Calculated properties

1. SnSSe, two-dimensional (2D) nanosheet, bilayer, 180° twist, S on top of S: PBE+D3(BJ) (remark: doubtful) electron affinity (EA) 5.08 eV
2. FeCoPdNi (R3m): DFT-PBEsol (remark: doubtful: it includes the strain energy of another functional's geometry) ΔHf 0.10 eV/atom
3. ZrTi2VSi2Ge2 (Pmmm), SL with (m, n) = (2, 2): DFT-PBEsol DOS near EF (about ±0.4 eV) 0.634 states/eV per atom
4. ZrS2, sheet: PBE+D3(BJ) electron affinity (EA) 5.30 eV